rev-vdW-DF2 gives the band of the Ge-Si stretch of SiH2 bonded to C and Ge (one mode per cell) at the reacting site after the step SiH3CH3(g) → SiH2CH3* + H* (at two bonded surface atoms (bare Ge and bare Ge)) on otherwise H-covered Si(110) (1.3 nm² cell) (remark: not checked against measurements; the product may have lower forms; less sure, as it couples to atoms that were held) an infrared intensity (per cell, field normal to the surface) of 0.0 km/mol. HSE06-D3(BJ) predicts that the band of the O-H stretch of OH bonded to Si (one mode per cell) at the reacting site after the step O-HfBr3* + NH3 → O-HfBr2(NH2)* + HBr (earlier: HfBr4 binds at O-H and loses Br as HBr) on α-cristobalite SiO2(101) with 4.9 single silanols per nm² (1.6 nm² cell) (remark: not checked against measurements; the product may have lower forms) has an infrared intensity (per cell, field normal to the surface) of 9.4 km/mol. DFT-PBEsol gives the band of the antisymmetric C-H stretch of CH3 bonded to N (the higher in wavenumber of 2 such; 2 modes per cell) at the reacting site after the step N-Hf(NH2)(NMe2)2* + NH3 → N-Hf(NH2)2(NMe2)* + HNMe2 (earlier: Hf(NMe2)4 binds at N-H and loses NMe2 as HNMe2, then NH3 replaces the grafted group's NMe2 with NH2, releasing HNMe2) on β-phase Si3N4 (0001) surface with areal densities of 6.0 NH2/nm² and 6.0 NH/nm² (1.5 nm² cell) (remark: not checked against measurements; another conformer than in r2SCAN+rVV10; the product may have lower forms; rough, from few k-points) an infrared intensity (per cell, summed over both in-plane directions) of 40 km/mol. r²SCAN+rVV10 gives the band of the bend of OH bonded to two Hf (the highest in wavenumber of 5 such; one mode per cell) at the reacting site after the step O-H* + O-HfCl3* → (O)2HfCl2* + HCl (earlier: HfCl4 binds at O-H and loses Cl as HCl) on amorphous HfO2 with 6.7 OH per nm² (1.2 nm² cell) (remark: not checked against measurements; one small patch, and a learned potential made the glass; the product may have lower forms) an infrared intensity (per cell, field normal to the surface) of 52 km/mol. rev-vdW-DF2 predicts that the band of the antisymmetric Ru-O stretch of O bonded to In and three Ru (2 modes per cell) at the reacting site after the step InMe3 → InMe2* + Me* on Ru(0001), with a quarter layer of O in hcp hollows (2×2) (1.0 nm² cell) (remark: not checked against measurements; the product may have lower forms) has an infrared intensity (per cell, field normal to the surface) of 0.2 km/mol. DFT-PBEsol gives the band of the antisymmetric deformation of CH3 bonded to N (mixed with the umbrella of CH3 bonded to N; 4 modes per cell) at the reacting site after the step SiMe3(NMe2) → SiMe3* + NMe2* on W(110) with a (2×1) half-layer of O in threefold hollows (1.1 nm² cell) (remark: not checked against measurements; the product may have lower forms) an infrared intensity (per cell, field normal to the surface) of 1.9 km/mol. rev-vdW-DF2 gives the band of the O-H stretch of OH bonded to Ga (one mode per cell) at the reacting site before the step O-H* + O-Si(SiCl3)Cl2* → (O)2Si(SiCl3)Cl* + HCl (earlier: Si2Cl6 binds at O-H and loses Cl as HCl; SiCl3 = trichlorosilyl) on amorphous InGaZnO4 with a surface OH density of 6.9 nm⁻² (1.2 nm² cell) (remark: not checked against measurements; one small patch, and a learned potential made the glass) an infrared intensity (per cell, field normal to the surface) of 3.0 km/mol.